First-principles data

When Hf₃Ti₂Zr₂Si₅ (space group C2) (at 6 GPa) is calculated with PBEsol, the near-Fermi-level density of states (DOS, window half-width ≈ 0.4 eV) is 0.681 states/eV per atom. We ran LDA on Cu4SnSiO8 (space group P2/m) (+1.5% biaxial strain in the (001) plane) and found that its near-Fermi-level density of states (DOS, window half-width ≈ 0.4 eV) is 0.563 states/eV per atom. When Co₈WTaTi₂ (space group P3m1) is calculated with LDA, the near-Fermi-level density of states (DOS, window half-width ≈ 0.4 eV) is 1.534 states/eV per atom, the degree of spin polarisation around E_F is -3.59 % and the highest spin moment of any atom is 0.397 Bohr magnetons. When ReMo₂TiS₈ (space group Imm2) is calculated with GFN1-xTB (tight binding) (remark: doubtful: it relaxed to a cell whose proportions differ from the given one's by over 8%), the near-Fermi-level density of states (DOS, window half-width ≈ 0.4 eV) is 0.278 states/eV per atom. We ran r2SCAN on Co₆ScGe₆ (space group P6/mmm) and found that its near-Fermi-level density of states (DOS, window half-width ≈ 0.4 eV) is 0.556 states/eV per atom. When Ti₄ZrHfN₆ (space group C2) (under +3.38% shear between [001] and [010]) is calculated with rev-vdW-DF2, the near-Fermi-level density of states (DOS, window half-width ≈ 0.4 eV) is 0.409 states/eV per atom. When trimolybdenum phosphide (Mo₃P) (space group I4̄2m) (uniaxial strain ∥ [100]: +0.8%) is calculated with PBEsol, the near-Fermi-level density of states (DOS, window half-width ≈ 0.4 eV) is 0.688 states/eV per atom, the energy relative to the unstrained structure is 0.743 meV/atom and the σ_uniaxial (tensile > 0) is 2.038 GPa. When orthorhombic rhodium germanide is calculated with PBEsol, the near-Fermi-level density of states (DOS, window half-width ≈ 0.4 eV) is 0.433 states/eV per atom.